a vacancy of W in amorphous Ru46W28N26, mean over sites / r²SCAN (remark: not checked against measurements; a learned potential made the glass; only 2 sites gave a value; sites were chosen for an easy hop of the host's atom) / migration barrier for a neighbouring W atom jumping into the vacancy: 1.30 eV
tungsten vacancy defect in the amorphous phase of WSi2, arithmetic mean over sites / PBEsol on r²SCAN geometries (remark: not checked against measurements; a learned potential made the glass; sites were chosen for an easy hop of the host's atom) / migration barrier for a neighbouring W atom jumping into the vacancy: 2.35 eV